Formula, Symmetry, Case, Functional, Remark, Result
reaction CH3* → CH2* + H* on Si-terminated ZrSi2(021) (axes c < a < b), -, -, RPBE//rev-vdW-DF2, not checked against measurements, energy of reaction with all species adsorbed separately 0.39 eV
ZrO2:Sc (6.25 cat%) in the monoclinic P21/c phase with compensating V_O on 1.56% of sites, -, "on a (111) polar-phase template at -1% epitaxial strain, in its own energetically favored orientation, one Zr30Sc2O63 quasirandom configuration", r²SCAN, not checked against measurements; the monoclinic phase is strongly distorted, ΔE vs. polar Pca21 film 9.5 meV per formula unit
otherwise H-covered Ge(110), -, "band of the Si-H stretch of SiH2 bonded to C and Ge (2 modes per cell) at the reacting site after the step SiH3CH3(g) → SiH2CH3* + H* (at two bonded surface atoms (bare Ge and bare Ge)), 1.4 nm² cell", GGA-PBEsol, the product may have lower forms, average interatomic distance in the bonds that stretch 1.501 Å
free-standing (100) slab of antipolar orthorhombic (Pbca) HfO2 with 6 cation layers, -, "top and bottom surfaces each with 1 O swapped for as many NH per 26 Å², Miller indices of the 10.0 × 5.2 × 5.0 Å cell", r²SCAN+rVV10, not checked against measurements, "relative change in interlayer spacing from the bulk value for cation layers 1 and 2 (layer 1 at the surface, mean of the two faces) 10.1 %; relative change in interlayer spacing from the bulk value for cation layers 2 and 3 (layer 1 at the surface, mean of the two faces) -0.3 %; relative change in interlayer spacing from the bulk value for cation layers 3 and 4 (layer 1 at the surface, mean of the two faces) 0.3 %"
gas-phase dissociative ionization e⁻ + GaH2(NEt2) → GaH(NEt2) + H⁺ + 2 e⁻, -, -, B2GP-PLYP-D3(BJ)//ωB97X-D3(BJ), not checked against measurements, thermochemical threshold Eth(0 K) 16.98 eV
anatase TiO2 supercell of 8 formula units with 2 Y substituting for Ti and 2 Cl for O, -, "lowest-energy configuration found, relaxed to zero stress, space group P-1, parent anatase axes with a ≤ b, single domain at 0 K and constant strain", GGA-PBEsol, the same calculation in r2SCAN+rVV10 missed its lab check; functionals give different forms of the anatase cell, isotropic average of the static dielectric tensor 35.4; static εr (E ∥ a) 29.9; static dielectric tensor component εbb 54.8; c-axis static dielectric constant 21.3
a-In–Ga–Zn–O with cation ratio In:Ga:Zn = 1:3:2, -, "O atom (bonded to 1 In and 2 Ga; 3.32 Å from the defect) at interstitial H (charge -1; as H on metal; nearest metals Ga at 1.6 Å, Zn at 2.0 Å, Ga at 2.6 Å, Ga at 2.9 Å and Ga at 3.0 Å)", r²SCAN, such values missed their lab check; a learned potential made the glass; usually not the lowest form at this charge, ¹⁷O QCC (C_Q) 5.06 MHz; electric-field-gradient (EFG) asymmetry η 0.27
a free-standing (010) film of 2 cation layers cut from antipolar orthorhombic (Pbca) Hf0.5Zr0.5O2, -, "indexed on a 10.0 × 5.2 × 5.1 Å cell, Hf and Zr in alternate planes, bare", r²SCAN+rVV10, "not checked against measurements; the film left that phase as it relaxed, and what it became depends on the search; the k-mesh can miss a band edge", depth of the valence band maximum below the higher of the two surface vacuum levels 8.25 eV; ionization energy of the surface with the lower vacuum level 8.21 eV; χ (face with higher E_vac) 3.99 eV; electron affinity Eea of the termination with the lower vacuum energy 3.95 eV; calculated bandgap energy (counting any surface states) 4.26 eV
t-zirconium(IV) oxide, -, "point defect S_O, Δμi = 0 for all elements, relative to the elemental phases", HSE, not checked against measurements, formation energy for EF in the middle of the band gap 5.17 eV; ground-state defect charge for EF − EV = Eg/2 0.00 e; formation energy at the VBM for charge state +2 -0.10 eV; formation energy at the VBM for charge state 0 5.17 eV
monoclinic gallium sesquioxide, -, "point defect Hf_Ga, energetically preferred configuration in each charge state", HSE, not checked against measurements, "ΔE_form at ε_vol = -1.5% (hydrostatic), q = +1, EF at VBM 137 meV; ΔE_form at ε_vol = +1.5% (hydrostatic), q = +1, EF at VBM -133 meV; E_form(ε_biax = -2%) − E_form(ε_biax = 0), (001) plane, q = +1, EF = EV 251 meV; E_form(ε_biax = +2%) − E_form(ε_biax = 0), (001) plane, q = +1, EF = EV -152 meV; change in defect formation energy at -1% strain under uniaxial stress along [100], charge state +1, Fermi level at the VBM 21 meV; change in defect formation energy at +1% strain under uniaxial stress along [100], charge state +1, Fermi level at the VBM -18 meV"
neutral K atom interacting with a neutral Cd atom in vacuum, -, lowest-energy electronic state found, scalar-relativistic r²SCAN, -, relative energy E_rel of the second-lowest vs. the lowest electronic configuration found at 3 Å 0.51 eV; relative energy E_rel of the second-lowest vs. the lowest electronic configuration found at 3.25 Å 0.68 eV; relative energy E_rel of the second-lowest vs. the lowest electronic configuration found at 3.5 Å 0.82 eV
RuSi (ruthenium monosilicide), Pm-3m, under [100] uniaxial tensile stress, RPBE, -, true tensile stress σ at ε = 1% 4.12 GPa; true tensile stress σ at ε = 2.5% 9.79 GPa; true tensile stress σ at ε = 5% 18.2 GPa; true tensile stress σ at ε = 7.5% 23.8 GPa
bare Cu(111) surface, -, "Ge atom (bonded to 4 F, and to Cu of the surface) of intact adsorbed GeF4, adsorption density 1.14 nm⁻²", r²SCAN ΔSCF on r²SCAN+rVV10 geometries, "its lab check passed, but had no case like this; a 3p hole stands in for the 3d one; at best metastable, as a reacted form is lower", Ge 3d5/2 XPS peak position on a Fermi-referenced binding-energy scale calibrated with one measured line 30.04 eV
gas-phase dissociative ionization e⁻ + ZrCp2Cl → ZrCpCl + Cp⁺ + 2 e⁻, -, -, PBE0-D3(BJ)//ωB97X-D3(BJ), not checked against measurements, thermochemical threshold Eth(0 K) 12.65 eV
the reaction CH3C(C)CH2* → CH3C(C)CH* + H* on Mo(110), -, -, harmonic transition-state theory on RPBE//rev-vdW-DF2, -, "log₁₀ of the forward rate constant kf (s⁻¹) at 200 °C 10.1; log₁₀ of the forward rate constant kf (s⁻¹) at 300 °C 10.7; log₁₀ of the forward rate constant kf (s⁻¹) at 400 °C 11.1; common logarithm of the rate constant of the back reaction in s⁻¹ per site, at 300 °C and unit coverages 5.0"
"B–F bond cleavage in adsorbed BF on W(110), leaving B* and F*", -, -, rev-vdW-DF2, -, "boron-fluorine distance in the activated complex (bond being broken) 1.96 Å; absolute value of the transition-state imaginary frequency, frozen slab 330 1/cm; Bader charge on the adsorbate in the transition state (net) -1.08 e; ZPE correction to the forward barrier -0.03 eV"
a-In–Ga–Zn–O with cation ratio In:Ga:Zn = 3:1:2, -, "H atom (neighbours In at 1.89 Å (which has 4 O), In at 1.91 Å (5 O); nearest O at 2.33 and 2.35 Å) at an O vacancy holding one H (charge 0; as H on metal; the missing O was bonded to 3 In and 1 Ga; nearest metals Zn at 1.7 Å, Ga at 1.8 Å, In at 2.5 Å, Zn at 2.9 Å and Zn at 3.5 Å)", r²SCAN, a learned potential made the glass; this form is never the stable one in HSE06, s-orbital spin population in the atom's PAW sphere 0.008 electrons
reaction Mo(CH3C(CH2)(CH3)N)((CH3)3CN)* → Mo((CH3)3CN)* + CH3C(CH2)(CH3)N* on Si-terminated tetragonal MoSi2(112), -, -, harmonic transition-state theory on optB88-vdW//rev-vdW-DF2, "the same calculation in rev-vdW-DF2 missed its lab check on barriers; a much lower path may exist; no saddle, and the path may rise further", log₁₀ of the forward rate constant kf (s⁻¹) at 200 °C 0.8; log₁₀ of the forward rate constant kf (s⁻¹) at 300 °C 2.8; log₁₀ of the forward rate constant kf (s⁻¹) at 400 °C 4.3
amorphous Al2O3 with 7.2 OH per nm², -, "MoO2Cl2 adsorbed on a full inhibitor layer of dichlorodimethylsilane (bound by SiMe2Cl2 + H* → SiC2H6Cl* + HCl; 3.6 per nm²), 1.11 nm² cell, gas at 10 Pa", transition-state theory on ωB97M-V//r²SCAN+rVV10, not checked against measurements; one patch of a glass that a learned potential made; the slab has a lower form; with estimated vibrations, "log10 of the equilibrium fractional coverage by the intact molecule at 400 °C, ignoring reactions -9.8"
homogeneous gas reaction YCl3 + SiH3 → YCl2 + SiH3Cl (abstraction route), -, -, PW6B95-D3(BJ) on a saddle from the learned potential OrbMol-v2, not checked against measurements; DFT didn't confirm this saddle, TS electronic energy relative to isolated reactants (doublet surface) -6.5 kJ mol⁻¹
the reaction Mo((CH3)3CN)2(N(CH3)2)2(NH2)* → Mo((CH3)3CN)2(N(CH3)2)(NH2)* + N(CH3)2* on Mo/N-terminated β-Mo2N(001), -, -, RPBE//rev-vdW-DF2, this method puts whole depositions too far uphill, energy of reaction with all species adsorbed separately -2.08 eV
bare Ir(111), -, "Si atom (in C3H9Si; bonded to 3 C, and to Ir of the surface) of reacted SiHMe3 (split into C3H9Si (on Ir) and H (on Ir)), coverage 0.98 per nm²", RPBE ΔSCF on r²SCAN+rVV10 geometries, not checked against measurements; other products may be lower, "core-level Si 2p3/2 binding-energy shift (relative to Si bonded to H and 3 C in gaseous SiHMe3, after adding the adsorbate-free surface's work function) -1.52 eV"
reaction BOCH(CH2N(CH3)2)(CH3)* → dmap* + B* on Ni(111), -, dmap: 1-dimethylamino-2-propoxide, optB88-vdW//rev-vdW-DF2, the same calculation in rev-vdW-DF2 missed its lab check, transition-state energy relative to the adsorbed reactant 2.36 eV
Ge(001)-(2×1) with first-layer atoms of Si and all other surface sites capped by H, -, "reaction Cl* + H* → HCl(g) (recombinative desorption) with one atom from each of two neighbouring top atoms that aren't dimerised (SiH-Cl and SiH-H), 2.56 nm² surface cell", HSE06-D3(BJ)//r²SCAN+rVV10, not checked against measurements, "energy change of reaction, final state = separated products 1.02 eV; surface reaction energy excluding product desorption 0.85 eV; desorption energy of the gaseous product 0.17 eV"